MnNiRhAl [F-43m] by DFT (r2SCAN) -> D(E_F) 0.25 per eV per atom
Sr2IrIn2 [C2/m] by DFT (r2SCAN) -> D(E_F) 0.56 per eV per atom
orthorhombic Mg2NiRhGe2 [Ibam] by DFT (r2SCAN) -> D(E_F) 0.54 per eV per atom
Mg5ZrAg6 [Immm] by DFT (r2SCAN) -> D(E_F) 0.41 per eV per atom
monoclinic Y2Ir2Cu [C2/c] by DFT (r2SCAN) -> D(E_F) 0.46 per eV per atom
MnPd5Ga [P4/mmm] by DFT (r2SCAN) -> D(E_F) 0.44 per eV per atom
YNi2Sn2 [P4/nmm] by DFT (r2SCAN) -> D(E_F) 0.50 per eV per atom
monoclinic ordered BaPd3In0.5Al0.5 [C2/m] by DFT (r2SCAN) -> D(E_F) 0.28 per eV per atom